Simulation summary

Q: What does DD-RSH-CAM give for a substitutional Mn atom in diamond (carbon)?
A: The d_min(Mn–C), q = +1 is 1.77 angstrom, the Mn dopant offset from the lattice site at q = +1 is 0.04 angstrom, the d_min(Mn–C), q = 0 is 1.74 angstrom, the Mn dopant offset from the lattice site at q = 0 is 0.03 angstrom, the d_min(Mn–C), q = -1 is 1.74 angstrom and the Mn dopant offset from the lattice site at q = -1 is 0.01 angstrom.

Task: estimate the HSE result for the Mn_Si defect in 3C-carborundum [F-43m, cubic].
Answer: d_min(Mn–C), q = +1 1.91 angstrom, Mn dopant offset from the lattice site at q = +1 0.01 angstrom, d_min(Mn–C), q = 0 1.96 angstrom, Mn dopant offset from the lattice site at q = 0 0.01 angstrom, d_min(Mn–C), q = -1 2.00 angstrom and Mn dopant offset from the lattice site at q = -1 0.00 angstrom